Calculations on monoclinic lead cadmium tin sulfide Pb2CdSn3S6 [C2/m] with LDA (remark: doubtful: the gap is so narrow that the bands may be inverted) yield an electron band mass of 0.15 m_0.
Calculations on rhombohedral rubidium scandium selenide RbScSe2 [R-3m] with PBEsol yield an electron band mass of 0.60 m_0.
With PBEsol, we obtain for PdIn2F6 [Fm-3m] an electron band mass of 1.53 m_0.
With GAM, we obtain for monoclinic BaSrScSbO6 [Cm] (remark: doubtful) an electron band mass of 0.60 m_0.
Calculations on monoclinic SrTa2S5O [Cm] with r2SCAN yield an electron band mass of 0.97 m_0.
With r2SCAN, we obtain for tetragonal AgZnSbO4 [I-4] an electron band mass of 0.30 m_0.
With r2SCAN, we obtain for Cs2AuScH6 [Cm] (remark: doubtful) an electron band mass of 1.40 m_0.
Calculations on tetragonal lead gallium niobium oxide Pb2GaNbO6 [P4/mmm] with PBEsol (remark: doubtful) yield an electron band mass of 0.41 m_0.
With BLYP, we obtain for MgInAlSe4 [I-4] an electron band mass of 0.21 m_0.
With r2SCAN-L, we obtain for monoclinic ordered In0.6Ga0.2Al0.2P [Cm] an electron band mass of 0.12 m_0.
Calculations on tetragonal calcium ruthenium oxide CaRuO4 [I4_1/a] with r2SCAN+rVV10 yield an electron band mass of 1.96 m_0.
Calculations on triclinic ordered CuIn0.5Al0.5Se0.5S1.5 [P1] with PBEsol yield an electron band mass of 0.12 m_0.
With LDA, we obtain for rhombohedral sodium silver scandium chloride Na2AgScCl6 [R-3] an electron band mass of 1.35 m_0.
Calculations on orthorhombic ordered BeSe0.5S0.5 [Imma] with PBEsol+D3(BJ) (remark: doubtful) yield an electron band mass of 0.52 m_0.
With LDA, we obtain for monoclinic lanthanum bismuth oxide LaBiO4 [C2/c] an electron band mass of 0.37 m_0.
With r2SCAN, we obtain for monoclinic lithium lanthanum aluminum telluride Li2LaAlTe4 [P2/m] an electron band mass of 0.58 m_0.
With r2SCAN, we obtain for triclinic ordered AuCd0.5Zn1.5Al0.5Ga0.5S4 [P1] an electron band mass of 0.24 m_0.
Calculations on monoclinic cesium sodium cadmium oxide CsNaCdO2 [C2/m] with r2SCAN yield an electron band mass of 0.32 m_0.
With rVV10, we obtain for monoclinic ordered Al0.5Ga0.5S [Cm] an electron band mass of 0.34 m_0.
With mBEEF, we obtain for monoclinic zinc hafnium oxide Zn2HfO4 [C2/m] an electron band mass of 0.37 m_0.
Calculations on monoclinic sodium actinium yttrium sulfide Na2AcYS4 [P2/m] with r2SCAN (remark: doubtful) yield an electron band mass of 0.59 m_0.
Calculations on orthorhombic RbAuH2I4 [I222] with LDA yield an electron band mass of 0.31 m_0.
Calculations on monoclinic ordered AlSi0.25Ge0.75P [Cm] with r2SCAN (remark: doubtful) yield an electron band mass of 0.28 m_0.
Calculations on hexagonal cesium yttrium telluride CsYTe2 [P6_3/mmc] with r2SCAN yield an electron band mass of 0.49 m_0.
With r2SCAN, we obtain for Zn3HgS2Se2 [C2] an electron band mass of 0.13 m_0.
With PBEsol, we obtain for monoclinic Ba4Sr2Te3S3 [Cm] (remark: doubtful) an electron band mass of 0.38 m_0.
Calculations on monoclinic strontium niobium oxide SrNb2O6 [C2/m] with SOGGA yield an electron band mass of 1.07 m_0.
Calculations on orthorhombic RbMg3ZnPAs2 [Pmm2] with LAK yield an electron band mass of 0.29 m_0.
Calculations on orthorhombic CdBe4S2Se3 [Imm2] with PBEsol yield an electron band mass of 0.44 m_0.
Calculations on Au4Sn3GeAs4 [P1] with HSE06 (remark: doubtful) yield an electron band mass of 0.14 m_0.
With r2SCAN, we obtain for tetragonal Cd5OTe4 [I-4m2] an electron band mass of 0.08 m_0.
Calculations on cubic hafnium palladium germanide HfPdGe [F-43m] with MS2 yield an electron band mass of 0.61 m_0.